Simulation summary

transition-state theory on rev-vdW-DF2//r²SCAN+rVV10 predicts that the reaction Ru(cymene)(chd·H)* + H2 → Ru(chd·H)(H2)* + cymene (with the co-reactant's H-H bond parted) on AlN(0001), with NH2 on three in four of the top Al atoms and NH3 on the rest, carrying the product of N-H* + Ru(cymene)(chd) → N-Ru(cymene)(chd·H)* (cell footprint 1.00 nm², gas pressure set to 10 Pa) (remark: not checked against measurements; a lower path may exist; crowded by its periodic images; the ligand could probably leave far faster unaided; the polar slab has an unscreened field; the precursor's own reaction is doubtful; the reference surface relaxed to a lower form) has a log10 of the net rate per site in s⁻¹ at 150 °C, ignoring competing reactions of 3.0, a log10 of the net rate per site in s⁻¹ at 250 °C, ignoring competing reactions of 3.4, a log10 of the net rate per site in s⁻¹ at 350 °C, ignoring competing reactions of 3.6 and a log10 of the net rate per site in s⁻¹ at 450 °C, ignoring competing reactions of 3.9.

transition-state theory on rev-vdW-DF2//r²SCAN+rVV10 predicts that the reaction [C2H6N]* + MoCl5 → Cl* + [C2H6N]MoCl4 at a full inhibitor layer of (dimethylamino)trimethylsilane (bound by SiMe3(NMe2) + F* → C2H6N* + SiC3H9F; 2.5 per nm²) on amorphous HfO2 slab terminated by 6.7 F per nm² (cell footprint 1.19 nm², gas pressure set to 10 Pa) (remark: not checked against measurements; an unconfirmed saddle; in the adsorbed product the ligand only bridges to the surface; one patch of a glass that a learned potential made; other bonds change too; the slab has a lower form; with estimated vibrations) has a log10 of the net rate per site in s⁻¹ at 250 °C, ignoring competing reactions of -3.5, a log10 of the net rate per site in s⁻¹ at 400 °C, ignoring competing reactions of -3.0 and a log10 of the net rate per site in s⁻¹ at 550 °C, ignoring competing reactions of -2.8.

transition-state theory on rev-vdW-DF2//r²SCAN+rVV10 gives the reaction O-H* + MoCl5 → O-MoCl4* + HCl at a full inhibitor layer of ethanol (bound by EtOH + OH* → C2H5O* + H2O; 4.5 per nm²), less one molecule per cell, on hydroxylated (-111) surface of monoclinic ZrO2, with 4.5 bridging OH groups per nm² (cell footprint 1.33 nm², gas pressure set to 10 Pa) (remark: not checked against measurements; with estimated vibrations) a log10 of the net rate per site in s⁻¹ at 250 °C, ignoring competing reactions of 4.1, a log10 of the net rate per site in s⁻¹ at 400 °C, ignoring competing reactions of 4.1 and a log10 of the net rate per site in s⁻¹ at 550 °C, ignoring competing reactions of 4.0.

transition-state theory on HSE06-D3(BJ)//r²SCAN+rVV10 predicts that the reaction O-H* + RuCpEt(CO)2 → O-Ru(C5H5)(CO)2* + C2H6 (RuCpEt(CO)2 = dicarbonyl(cyclopentadienyl)(ethyl)ruthenium) at a full inhibitor layer of acetic acid (bound by AcOH + OH* → C2H3O2* + H2O; 3.4 per nm²), less one molecule per cell, on amorphous SiO2 with 4.1 OH per nm² (1.45 nm² cell, gas at 10 Pa) (remark: not checked against measurements; one patch of a glass that a learned potential made; the slab has a lower form; with estimated vibrations) has a log10 of the net rate per site in s⁻¹ at 150 °C, ignoring competing reactions of -11.9, a log10 of the net rate per site in s⁻¹ at 250 °C, ignoring competing reactions of -9.9 and a log10 of the net rate per site in s⁻¹ at 350 °C, ignoring competing reactions of -8.5.

transition-state theory on r²SCAN+rVV10 gives the reaction [C4H9S]* + SiH(NMe2)3 → NMe2* + [C4H9S]SiH(NMe2)2 (SiH(NMe2)3 = tris(dimethylamino)silane) at a full inhibitor layer of butanethiol (bound by BuSH → C4H9S* + ½ H2; 5.7 per nm²) on bare (0001) face of ruthenium (cell footprint 1.57 nm², gas pressure set to 10 Pa) (remark: not checked against measurements; from a constrained structure, not a true saddle; the final products' energy is unknown; with estimated vibrations) a log10 of the net rate per site in s⁻¹ at 150 °C, ignoring competing reactions of -73.5, a log10 of the net rate per site in s⁻¹ at 250 °C, ignoring competing reactions of -60.2 and a log10 of the net rate per site in s⁻¹ at 350 °C, ignoring competing reactions of -51.2.

transition-state theory on r²SCAN+rVV10 predicts that the reaction [C7H5O2]* + Hf(NMe2)4 → NMe2* + [C7H5O2]Hf(NMe2)3* (Hf(NMe2)4 = tetrakis(dimethylamido)hafnium) at a full inhibitor layer of benzoic acid (bound by PhCOOH → C7H5O2* + ½ H2; 2.0 per nm²) on bare (110) face of tungsten (cell footprint 1.48 nm², gas pressure set to 10 Pa) (remark: not checked against measurements; with estimated vibrations) has a log10 of the net rate per site in s⁻¹ at 150 °C, ignoring competing reactions of -24.7, a log10 of the net rate per site in s⁻¹ at 250 °C, ignoring competing reactions of -21.3 and a log10 of the net rate per site in s⁻¹ at 350 °C, ignoring competing reactions of -19.0.

transition-state theory on rev-vdW-DF2//r²SCAN+rVV10 predicts that the reaction MoO2(acac)2 → MoO(acac)2* + O* (MoO2(acac)2 = bis(acetylacetonato)dioxomolybdenum) on bare (111) face of copper (cell footprint 1.48 nm², gas pressure set to 10 Pa) (remark: this method missed its lab check on sticking probabilities; the path was followed in a higher electronic state; the product can fall back, so it assumes a further step that takes 1 s; with estimated vibrations) has a log10 of the net rate per site in s⁻¹ at 150 °C, ignoring competing reactions of -12.0, a log10 of the net rate per site in s⁻¹ at 250 °C, ignoring competing reactions of -12.4, a log10 of the net rate per site in s⁻¹ at 350 °C, ignoring competing reactions of -13.1 and a log10 of the net rate per site in s⁻¹ at 450 °C, ignoring competing reactions of -13.6.

transition-state theory on optB88-vdW//r²SCAN+rVV10 gives the reaction O-H* + MoCp2H2 → O-MoH(C5H5)2* + H2 (MoCp2H2 = bis(cyclopentadienyl)dihydridomolybdenum) on amorphous Ta2O5 with 4.7 OH/nm² (cell footprint 1.27 nm², gas pressure set to 10 Pa) (remark: r2SCAN+rVV10 missed its lab check on sticking probabilities; a lower path may exist; a structure isn't fully relaxed; one patch of a glass that a learned potential made; the slab has a lower form) a log10 of the net rate per site in s⁻¹ at 150 °C, ignoring competing reactions of -2.6, a log10 of the net rate per site in s⁻¹ at 250 °C, ignoring competing reactions of -0.4, a log10 of the net rate per site in s⁻¹ at 350 °C, ignoring competing reactions of -0.4 and a log10 of the net rate per site in s⁻¹ at 450 °C, ignoring competing reactions of -0.4.

transition-state theory on optB88-vdW//r²SCAN+rVV10 gives the reaction Mo(CO)6 → Mo(CO)5* + CO* at a full inhibitor layer of trimethoxy(propyl)silane (bound by Si(nPr)(OMe)3 → SiC5H13O2* + CH3O*; 1.7 per nm²) on clean TiN(100) (cell footprint 1.78 nm², gas pressure set to 10 Pa) (remark: not checked against measurements; an unconfirmed saddle; the product can fall back, so it assumes a further step that takes 1 s; with estimated vibrations) a log10 of the net rate per site in s⁻¹ at 150 °C, ignoring competing reactions of -9.4, a log10 of the net rate per site in s⁻¹ at 250 °C, ignoring competing reactions of -10.6 and a log10 of the net rate per site in s⁻¹ at 350 °C, ignoring competing reactions of -11.4.

transition-state theory on rev-vdW-DF2//r²SCAN+rVV10 gives the reaction CoCp2 → C10H9Co* + H* (by C-H scission; CoCp2 = bis(cyclopentadienyl)cobalt) at a full inhibitor layer of acetic acid (bound by AcOH → C2H3O2* + ½ H2; 6.8 per nm²) on bare (0001) face of cobalt (cell footprint 1.47 nm², gas pressure set to 10 Pa) (remark: not checked against measurements; an unconfirmed saddle; assumes that the H is carried off; its electronic state is in doubt; the inhibitors move aside, over an unknown barrier; with estimated vibrations) a log10 of the net rate per site in s⁻¹ at 150 °C, ignoring competing reactions of -28.7, a log10 of the net rate per site in s⁻¹ at 250 °C, ignoring competing reactions of -23.5 and a log10 of the net rate per site in s⁻¹ at 350 °C, ignoring competing reactions of -19.9.

transition-state theory on optB88-vdW//r²SCAN+rVV10 predicts that the reaction O-H* + MoCl5 → O-MoCl4* + HCl at a full inhibitor layer of acetic acid (bound by AcOH + OH* → C2H3O2* + H2O; 4.1 per nm²), less one molecule per cell, on model native oxide of Mo: a-MoO3, 4.1 OH nm⁻² (cell footprint 1.46 nm², gas pressure set to 10 Pa) (remark: not checked against measurements; a structure isn't fully relaxed; from a constrained structure, not a true saddle; one patch of a glass that a learned potential made; the products lie above the transition state; the reference layer relaxed to a lower form; with estimated vibrations) has a log10 of the net rate per site in s⁻¹ at 250 °C, ignoring competing reactions of 3.8, a log10 of the net rate per site in s⁻¹ at 400 °C, ignoring competing reactions of 3.4 and a log10 of the net rate per site in s⁻¹ at 550 °C, ignoring competing reactions of 2.9.

transition-state theory on rev-vdW-DF2//r²SCAN+rVV10 gives the reaction [C6H6N]* + Si(OH)(OtBu)3 → OH* + [C6H6N]Si(OtBu)3* (Si(OH)(OtBu)3 = tris(tert-butoxy)(hydroxy)silane) at a full inhibitor layer of aniline (bound by aniline → C6H6N* + ½ H2; 2.6 per nm²), less one molecule per cell, on bare (110) face of molybdenum (cell footprint 1.54 nm², gas pressure set to 10 Pa) (remark: not checked against measurements; the product can fall back, so it assumes a further step that takes 1 s; with estimated vibrations) a log10 of the net rate per site in s⁻¹ at 150 °C, ignoring competing reactions of -5.4, a log10 of the net rate per site in s⁻¹ at 250 °C, ignoring competing reactions of -6.3 and a log10 of the net rate per site in s⁻¹ at 350 °C, ignoring competing reactions of -7.9.

transition-state theory on HSE06-D3(BJ)//r²SCAN+rVV10 predicts that the reaction O-H* + Hf(NMe2)4 → O-Hf(NMe2)3* + HNMe2 (Hf(NMe2)4 = tetrakis(dimethylamido)hafnium) at a full inhibitor layer of 3-hexyne (bound by hexyne + H* → C6H11*; 2.8 per nm²) on model of the native oxide film on cobalt, wurtzite CoO(0001) with bridging OH at a surface density of 5.7 nm⁻² (cell footprint 1.40 nm², gas pressure set to 10 Pa) (remark: not checked against measurements; from a constrained structure, not a true saddle; the final products' energy is unknown; with estimated vibrations) has a log10 of the net rate per site in s⁻¹ at 150 °C, ignoring competing reactions of -51.0, a log10 of the net rate per site in s⁻¹ at 250 °C, ignoring competing reactions of -42.3 and a log10 of the net rate per site in s⁻¹ at 350 °C, ignoring competing reactions of -36.4.

transition-state theory on r²SCAN+rVV10 gives the reaction Ge-H* + MoCl5 → Ge-MoCl4* + HCl at a full inhibitor layer of (dimethylamino)trimethylsilane (bound by SiMe3(NMe2) + H* → SiC3H9* + C2H7N; 3.3 per nm²), less one molecule per cell, on Si0.5Ge0.5(100) with OH on each dimer's Si and H on its Ge, on alternate sides of the row (cell footprint 1.22 nm², gas pressure set to 10 Pa) (remark: not checked against measurements; an electron may have moved between the precursor and the surface; from a constrained structure, not a true saddle; one random arrangement of the alloy; with estimated vibrations) a log10 of the net rate per site in s⁻¹ at 250 °C, ignoring competing reactions of -7.1, a log10 of the net rate per site in s⁻¹ at 400 °C, ignoring competing reactions of -5.5 and a log10 of the net rate per site in s⁻¹ at 550 °C, ignoring competing reactions of -4.5.

transition-state theory on optB88-vdW//r²SCAN+rVV10 gives the reaction Ru(tmm)(CO)3 → Ru(tmm)(CO)2* + CO (Ru(tmm)(CO)3 = tricarbonyl(trimethylenemethane)ruthenium) at a full inhibitor layer of (dimethylamino)trimethylsilane (bound by SiMe3(NMe2) → SiC4H12N* + CH3*; 0.9 per nm²) on clean, unfunctionalized surface of amorphous Al2O3 (cell footprint 1.11 nm², gas pressure set to 10 Pa) (remark: not checked against measurements; an unconfirmed saddle; one patch of a glass that a learned potential made; the separated products may be too high; with estimated vibrations) a log10 of the net rate per site in s⁻¹ at 150 °C, ignoring competing reactions of -6.0, a log10 of the net rate per site in s⁻¹ at 250 °C, ignoring competing reactions of -5.0 and a log10 of the net rate per site in s⁻¹ at 350 °C, ignoring competing reactions of -4.3.

transition-state theory on optB88-vdW//r²SCAN+rVV10 predicts that the reaction O-[C6H11]* + Ru(EtCp)2 → O-Ru(EtCp)* + [C6H11]EtCp (Ru(EtCp)2 = bis(ethylcyclopentadienyl)ruthenium) at a full inhibitor layer of 3-hexyne (bound by hexyne + H* → C6H11*; 2.8 per nm²), less one molecule per cell, on OH-covered Cu2O(100) (5.6 bridging OH per nm²), a model for native Cu oxide (cell footprint 1.43 nm², gas pressure set to 10 Pa) (remark: not checked against measurements; from a constrained structure, not a true saddle; with estimated vibrations) has a log10 of the net rate per site in s⁻¹ at 150 °C, ignoring competing reactions of -32.7, a log10 of the net rate per site in s⁻¹ at 250 °C, ignoring competing reactions of -26.2 and a log10 of the net rate per site in s⁻¹ at 350 °C, ignoring competing reactions of -22.1.